Computed values

Q: What does PBEsol give for the CsInBr2 (001) surface [C2/c] (slab thickness = 13.3 Å)?
A: The electron affinity is 2.03 eV.